When an O atom (neighbours Ga at 1.80 Å (which has 4 O), Ga at 1.81 Å (4 O), Zn at 2.01 Å (4 O)) in amorphous Ga-Zn-O with Ga:Zn = 2:1 (defect-free, quenched sample 3, 1 eV broadening, energy scale calibrated to ZnO's measured peak) is calculated with LAK with a full core hole on r2SCAN geometries (remark: not checked against measurements; a learned potential made the glass), the O K-edge σ_abs at peak 1 of 3 is 1.06 Mb, the σ_abs at O K-edge peak 2 of 3 is 1.05 Mb and the oxygen K-edge X-ray absorption cross section at peak 3 of 3 is 0.42 Mb.
We ran r2SCAN+rVV10 on the reaction O-H* + SnI4 → O-SnI3* + HI (first ligand exchange) on hydroxylated bixbyite In2O3(111) with 3.4×10¹⁴ cm⁻² bridging OH groups (1.78 nm² cell) and found that its zero-point vibrational energy (ZPVE) correction to the adsorption energy of the reactant before it reacts is 0.02 eV and its zero-point correction to ΔE_rxn, from the separated reactants to the separated products is -0.15 eV.
When an ordered monolayer of the alcohol C4H10O (R-OH → RO* + H*, R = butyl, H* on a surface anion) on clean alpha-Al2O3 (1-102) is calculated with r2SCAN+rVV10 on rev-vdW-DF2 geometries (remark: this kind of calculation missed its lab check; at one density or more, protons moved, so the layer isn't quite the equation's product), the preferred areal density based on per-molecule energy (2.74 versus 4.11) is 2.74 molecules/nm².
We ran PBEsol on an isolated Ru adatom at the B-type step (triangular microfacet) on Ag(111) (remark: the same calculation in r2SCAN+rVV10 missed its lab check on barriers; the adatom is metastable, as it's lower once it enters or rearranges the surface) and found that its diffusion barrier for hops on the terrace above the step is 0.028 eV, its activation energy for adatom hopping along the foot of the step is 0.500 eV, its activation energy for hopping down over the step edge, starting at the upper edge is 0.802 eV, its Schwoebel barrier for hopping over the step edge (descent saddle less terrace saddle) is 0.718 eV, its interlayer diffusion barrier by the exchange (push-out) mechanism, from the upper step edge is 0.002 eV and its Ehrlich–Schwoebel barrier for exchange (step-descent saddle energy minus terrace saddle energy) is -0.082 eV.
We ran RPBE on Nb self-diffusion along the Σ3 (111)[1-10] symmetric tilt grain boundary in bcc Nb (remark: the same calculation in r2SCAN missed its lab check; the interface's composition is only metastable; a lower structure of the clean boundary exists) and found that its niobium vacancy formation energy is -0.20 eV and its energy of formation of a Nb self-interstitial is 0.47 eV.
We ran r²SCAN on an O vacancy near the interface of amorphous SiO2 on β-Ga2O3(-201) (3.7 Å into the β-Ga2O3 from interface 1, at a site bonded to 3 Ga) (remark: one site in one model; a metastable level in HSE06; not converged with the cell's size; the same calculation in HSE06 missed its lab check) and found that its ε(+1/0) above the β-Ga2O3 valence band maximum is 1.43 eV.
When the band of the symmetric C-H stretch of CH3 bonded to Ga (mixed with the symmetric C-H stretch of CH3 bonded to Si; 2 modes per cell) at the reacting site after the step Ga(CH3)3(g) → Ga(CH3)2* + CH3* (at two bonded surface atoms (bare Si and bare Si)) on H-terminated Si(110) (apart from the reaction site) (1.3 nm² cell) is calculated with rev-vdW-DF2 (remark: the product may have lower forms), the mean internuclear distance r of the bonds taking part in the stretch is 1.102 Å.
We ran RPBE on r2SCAN+rVV10 geometries on an orthorhombic (Pca2_1) Hf0.5Zr0.5O2(001) ferroelectric capacitor with Ti-terminated TiN(111) electrodes at zero bias (8 cation planes thick, ordered alloy, rock-salt TiN strained to fit the film, abrupt single-domain model, polarization counted from cubic fluorite, with Ti in place of all the outermost cations at its top interface, at the bottom electrode) (remark: the same calculation in r2SCAN+rVV10 missed its lab check; sensitive to spin; electrons in the film probably pin an interface's barrier; includes any change in the interface's bonding) and found that its ferroelectric modulation of the electron barrier height (polarisation away from minus towards the electrode) is 0.43 eV.
We ran r²SCAN on substitutional N at the O site in a-InGaZnO with In:Ga:Zn = 1:1:2 (at an O site originally bonded to Zn at 1.98 Å, In at 2.11 Å, Zn at 2.13 Å, In at 2.21 Å) (remark: a learned potential made the glass; not checked against measurements, and a related check on crystals missed; one site in one model) and found that its ΔE_rxn of O vacancy filling (½N2 reference, charge +2 → -1, E_F = E_C, negative when favored) is 0.25 eV.
We ran r2SCAN+rVV10//rev-vdW-DF2 on the dissociation step Al(L)Cl* → Al(L)* + Cl* (L = N,N'-dimethylacetamidinate) on the Al/Ru-terminated RuAl(110) slab (Me-amd: N,N'-dimethylacetamidinate) (remark: the same calculation in rev-vdW-DF2 missed its lab check; the slab's lower magnetic state isn't used) and found that its activation energy from the adsorbed reactant is 0.17 eV.
When an As dangling bond (backed by one As, one Ga and one In) near the interface of Al2O3 on As-terminated In0.5Ga0.5As(001) (1.4 Å into the In0.5Ga0.5As from interface 2, the lower As-terminated (001) face of In0.5Ga0.5As against Al2O3, total charge 0, reaction: among the atoms of As-H + HCl, a step that breaks As-H, As-H and Ga-As and forms As-As and H-H) is calculated with r2SCAN+rVV10 (remark: one path at one site in one model; a more direct path may be much lower; not checked against measurements), the transition-state energy relative to the isolated neutral passivated site and gas-phase HCl is 0.63 eV.
When gaseous Ga2(C7H13N2)2(Me)4 (C7H13N2 has SMILES CC(C)[N-]C1=NCCC1) (from the crystal with space group P21/c, 2 formula units per primitive cell, hypothetical packing copied from the Al analogue) is calculated with rev-vdW-DF2, the lowest harmonic wavenumber is 8 1/cm.
We ran ωB97M-V//ωB97X-D3(BJ) on gaseous SbH2(OtBu) (name: (tert-butoxo)dihydridoantimony) (remark: not checked against measurements) and found that its vertical ionisation energy (VIE) is 9.44 eV, its EA_ad is 0.09 eV and its vertical detachment energy (VDE) of the anion is 1.64 eV.
We ran RPBE//rev-vdW-DF2 on the splitting of H2* into 2 H* on Si-terminated tetragonal WSi2(112) with Cl precoverage of 8.0 per nm² (1.24 nm² cell) (remark: the layer has a lower arrangement that the search missed; the surface itself rearranges; may include a further rebuilding of the surface; the saddle is mainly another motion than the bond's breaking) and found that its E_TS − E(gas-phase reactant) is 1.02 eV.
When an N atom (bonded to 2 C and Hf, and to Ni of the surface) of intact adsorbed Hf(NEtMe)4 on bare Pnma-NiSi(010) (shortest cell edge along b) (coverage 0.44 per nm²) is calculated with RPBE ΔSCF on r2SCAN+rVV10 geometries (remark: not checked against measurements; the thin slab distorts; the surface is metastable, as it has a lower form), the core-level N 1s binding-energy shift (relative to N bonded to 2 C and Hf in gaseous Hf(NEtMe)4, after adding the adsorbate-free surface's work function) is 0.63 eV.
We ran r2SCAN+rVV10 on tetragonal (P42/nmc) ZrO2 with Nd on 6.25% of the cation sites and compensating vacancies on 1.56% of the O sites (clamped to the polar phase's (111) plane at +2% biaxial strain, in its own lowest orientation, one quasi-random Zr30Nd2O63 cell) (remark: the tetragonal cell is distorted, and is tetragonal only on average) and found that its average Bader charge of Nd is 2.22 e, its average Bader charge of Zr is 2.69 e and its average Bader charge of O is -1.35 e.
We ran ωB97M-V/C-PCM//B3LYP-D4 on the Si–N bond-breaking reaction between H3PO4 and SiF3-NHSi(OH)3 (silicon nitride in the cluster approximation) under aqueous conditions (3 further explicit waters, etchant at 1 mol/L, associative path) (remark: this method missed its lab check; the vibrations don't confirm a saddle) and found that its ΔG‡(TS1) vs. separated reactants (Si–O formation, 25 °C) is 19.1 kJ/mol.
We ran PBEsol on antipolar orthorhombic (Pbca) HfO2 with Ba on 6.25% of the cation sites and compensating vacancies on 3.12% of the O sites (clamped to the polar phase's (001) plane at +2% biaxial strain, in its own lowest orientation, one quasi-random Hf30Ba2O62 cell) (remark: not checked against measurements) and found that its theoretical E_gap (counting any defect levels) is 4.05 eV.
We ran LAK on r2SCAN geometries on an O atom (bonded to 4 Zn at 1.95 to 2.05 Å) in amorphous In-Zn-O with In:Zn = 1:5 (defect-free, quenched sample 4) (remark: such values missed their lab check; a learned potential made the glass) and found that its C_Q (e²qQ/h) of ¹⁷O is 3.08 MHz.
We ran PBEsol on HSE06 geometries on a nearest-neighbor Ge_Y–V_Y pair in cubic Y2O3 [Ia-3, No. 206] (charge -1, spin 1/2, on the Y site with 6 O at a mean 2.28 Å and the Y site with 6 O at a mean 2.28 Å, about C1 symmetry, nucleus: Y with 6 O at 2.20 to 2.49 Å, 2.21 Å from the atom with the most spin) (remark: this charge is never the stable one; the isotropic part lacks core polarization) and found that its isotropic part of the ⁸⁹Y hyperfine tensor is 7.69 MHz and its axial component b of the ⁸⁹Y hyperfine tensor (where A∥ = a + 2b) is -0.14 MHz.
When the reaction Hf-O + H2 → Hf-H + H-O of one molecule with one Hf-O bond in amorphous HfAl2O5 (at one 2.07 Å bond picked for a low product, with the attacked Hf bonded to 7 O, and the leaving O to 2 Al and 1 Hf at angles of 103° and 104° to the bond) is calculated with r2SCAN+rVV10 (remark: a learned potential made the glass), the zero-point shift in the energy of the molecular precursor state at the bond (free gas and empty glass as reference) is 0.15 eV.
When F_i in 4H-SiC [P6_3mc, No. 186] (4H polytype, charge +1, no free-carrier scattering, 1e20 defects/cm³, averaged over directions) is calculated with PBEsol (partly with r2SCAN force constants) + T-matrix and Boltzmann transport (remark: the same calculation in r2SCAN missed its lab check on dopants that give free carriers; the defect's scattering is probably a little low; rough, as an atom is too loosely held to be harmonic), the lattice thermal conductivity at 300 K with a boundary scattering length of 20 nm is 26.5 W/m·K, the lattice thermal conductivity at 300 K with a boundary scattering length of 100 nm is 61.8 W/m·K and the lattice thermal conductivity at 300 K with a boundary scattering length of 1000 nm is 126 W/m·K.
We ran r²SCAN on a freestanding 0.6-nm-diameter nanowire oriented along the [100] direction of Co1 Si2 [Fm-3m, No. 225] (12 atoms per repeat, as Co4Si8) (remark: partly reconstructed from the ideal cut; magnetic here, unlike the bulk, perhaps spuriously; another spin state competes; another spin state is nearly tied, and may conduct very differently) and found that its min. on-site moment μ_min (negative if antiparallel to μ_max) is -0.45 Bohr magnetons.
When the reaction N-H* + Nb(OEt)5 → N-Nb(OEt)4* + EtOH (first ligand exchange) on β-Si3N4(0001) surface with 6.0 NH2/nm² and 6.0 NH/nm² (1.50 nm² cell) is calculated with r2SCAN+rVV10 (remark: this method missed its lab check on barriers), the forward barrier from the adsorbed state is 0.85 eV, the energy of the activated complex with the isolated reactants taken as zero is -0.52 eV, the transition-state energy relative to the adsorbed products is 0.18 eV and the effective activation barrier E_eff (maximum height of any state above any preceding state, desorption included) is 1.27 eV.
When a C atom (bonded to N and 3 C; one of 2 alike) of intact adsorbed SiH2(NHtBu)2 on clean (100) surface of MgO (coverage 0.71 per nm²) is calculated with HSE06 ΔSCF on r2SCAN+rVV10 geometries (remark: not checked against measurements), the core-level C 1s binding-energy shift (relative to C bonded to N and 3 C in gaseous SiH2(NHtBu)2) is -0.85 eV.
When He at a vacancy trap on the Si sublattice of Si2 V1 [P6_222, No. 180] (He next to 7 Si and 5 V) is calculated with PBEsol on rescaled r2SCAN geometries (remark: not checked against measurements), the binding energy of interstitial helium to the vacancy excluding ZPE (positive for attraction) is 3.04 eV and the He–vacancy binding energy (relative to interstitial He, positive for attraction, with r2SCAN ZPE correction) is 3.08 eV.
We ran LAK with a full core hole on r2SCAN geometries on an O atom (neighbours Zn at 1.95 Å (which has 4 O), Zn at 1.96 Å (4 O), Zn at 1.96 Å (4 O), In at 2.39 Å (6 O)) in a-In–Ga–Zn–O with cation ratio In:Ga:Zn = 2:1:3 (defect-free, quenched sample 3, 1 eV broadening, energy scale calibrated to ZnO's measured peak) (remark: not checked against measurements; a learned potential made the glass) and found that its O K-edge σ_abs at peak 1 of 4 is 0.89 Mb, its σ_abs at O K-edge peak 2 of 4 is 0.92 Mb, its oxygen K-edge X-ray absorption cross section at peak 3 of 4 is 0.85 Mb and its O K-edge absorption cross section at the 4th of 4 peaks is 0.40 Mb.
We ran HSE06 on B on N's site next to N on B's site in h-BN [P63/mmc] (at the measured lattice, charge -1, spin 1/2, about C1 symmetry, nucleus: B with 3 N at 1.38 to 1.45 Å, 2.49 Å from the atom with the most spin) (remark: this charge is never the stable one) and found that its nuclear quadrupole coupling constant of ¹¹B is 3.61 MHz, its asymmetry parameter η is 0.20, its Voronoi atomic spin population ρ is 0.035 electrons, its atomic s spin population ρ_s (PAW sphere) is 0.001 electrons and its p-projected spin magnetization within the atom's PAW sphere is 0.020 electrons.
We ran r²SCAN on gallium diffusion along the (10-11)[1-210] symmetric tilt grain boundary in hexagonal close-packed ruthenium (remark: this method missed its lab check) and found that its E_m of the Ga–vacancy complex on Ru sites, ∥ [1-210] is 1.93 eV and its E_m of the Ga–vacancy complex on Ru sites, ∥ [10-1-2] is 2.61 eV.
We ran DD-PBE0 on HSE06 geometries on Ga on As's site next to Si on As's site in zinc-blende GaAs [F-43m] (charge 0, spin 1/2, about C1 symmetry, nucleus: As with 4 Ga at 2.46 to 2.48 Å, 3.82 Å from the atom with the most spin) (remark: sensitive to the k-mesh; the isotropic part lacks core polarization) and found that its ⁷⁵As isotropic hyperfine coupling constant a_iso is 21.5 MHz and its ⁷⁵As dipolar hyperfine coupling A_dip (A∥ = A_iso + 2A_dip) is 13.6 MHz.
When an H atom (neighbours Zn at 1.86 Å (which has 3 O), In at 2.02 Å (5 O), In at 2.02 Å (2 O); nearest O at 2.70 and 2.71 Å) at an O vacancy holding one H (charge 0; as H on metal; the missing O was bonded to 2 In and 2 Zn; nearest metals In at 1.6 Å, In at 2.1 Å, Zn at 2.3 Å, Zn at 3.1 Å and Zn at 3.5 Å) in amorphous In-Ga-Zn oxide (In:Ga:Zn = 5:1:6) is calculated with LAK on r2SCAN geometries (remark: a learned potential made the glass; it may ionize in a larger cell; this form is never the stable one in HSE06), the s contribution to the local spin moment in the PAW sphere is 0.032 electrons.
We ran r²SCAN on interstitial N at the coincidence interface of Pnma NiSi(010) with Ta-terminated WC-type TaN(0001) (one solute atom per 1.42 nm², matched at 5:19 surface cells, rotated by 7.4°, TaN strained by 3.5% and -3%) (remark: not checked against measurements; an idealized interface, with no sites tried inside the TaN; the host has moments that may be an artifact; the conductor would break within itself first) and found that its surface segregation energy of an interstitial solute from bulk NiSi onto the NiSi fracture surface (< 0 when bound) is -2.81 eV.